Calculated properties

| compound | space group | system | method | remark | result |
|---|---|---|---|---|---|
| h-BN | P63/mmc | vacancy of B, at the measured lattice, charge -2, spin 1/2, about Cs symmetry, nucleus: N with 2 B at 1.39 to 1.40 Å, with the most spin, mean of 2 alike | PBEsol on HSE06 geometries | the sign means little, as η is near 1 | quadrupolar coupling constant C_Q for nitrogen-14 -0.86 MHz |
| β-Si3N4 | P63/m | vacancy of Si, charge -3, spin 1/2, about Cs symmetry, nucleus: N with 3 Si at 1.73 Å, 2.81 Å from the atom with the most spin | r2SCAN on HSE06 geometries | - | quadrupolar coupling constant C_Q for nitrogen-14 -2.48 MHz; N↑ − N↓ in the atom's Voronoi cell 0.014 electrons |
| AlN (aluminum nitride) | - | defect pair of an Al-site vacancy and an interstitial H atom, charge 0, spin 1, about Cs symmetry, nucleus: N with 3 Al at 1.83 to 1.84 Å, 3.35 Å from the atom with the most spin | r2SCAN on HSE06 geometries | - | quadrupolar coupling constant C_Q for nitrogen-14 1.79 MHz; N↑ − N↓ in the atom's Voronoi cell 0.283 electrons |
| wurtzite GaN | P63mc | Li on Ga's site, charge -1, spin 1/2, about C3v symmetry, nucleus: N with 4 Ga at 1.95 to 1.96 Å, 2.98 Å from the atom with the most spin, mean of 3 alike | r2SCAN on HSE06 geometries | - | quadrupolar coupling constant C_Q for nitrogen-14 0.22 MHz; N↑ − N↓ in the atom's Voronoi cell 0.048 electrons |
| sinoite (disilicon dinitride oxide) | - | defect pair of P incorporated on the Si sublattice and an interstitial H atom, charge +1, spin 1/2, about C1 symmetry, nucleus: N with 3 Si at 1.72 to 1.73 Å, 2.52 Å from the atom with the most spin | r2SCAN on HSE06 geometries | this charge is never the stable one | quadrupolar coupling constant C_Q for nitrogen-14 -2.09 MHz; N↑ − N↓ in the atom's Voronoi cell 0.038 electrons |